DFT results

Formula & Symmetry & Theory & E_f [eV atom⁻¹] & experimental value \\
\hline
Li2BiIO5 & #19 & r²SCAN & -1.28 & - \\
BeMo2O4 & Ima2 & r2SCAN+U & -2.13 & - \\
In2SiTe5 & #84 & r2SCAN+rVV10 & -0.27 & - \\
LaNbO3 & #62 & r²SCAN & -3.06 & - \\
BaCr2SnS5 & P-1 & r²SCAN & -1.24 & - \\
TcCo3 & #194 & r²SCAN & 0.14 & - \\
Ti2V5Al & #123 & PBEsol & 0.02 & - \\
SrCu4O3 & #60 & r²SCAN & -1.13 & - \\
Sn2SiO6 & Pnnm & r2SCAN+rVV10 & -2.17 & - \\
Ni2InBi3 & #63 & r2SCAN+rVV10 & -0.09 & - \\
Nd2TiVO6 & #13 & r²SCAN & -3.38 & - \\
La3O4 & #164 & r²SCAN & -3.50 & - \\
Hf2Si & #62 & r²SCAN & -0.62 & Hf2Si (I4/mcm): formation enthalpy -190 kJ/mol (298 K) \\
Hf7Co6Cu2Sb8 & #44 & r²SCAN & -0.56 & - \\
Ag2Cu2O2(SeO3) & #2 & r2SCAN+rVV10 & -0.64 & - \\
CaTiC & #164 & r²SCAN & -0.18 & - \\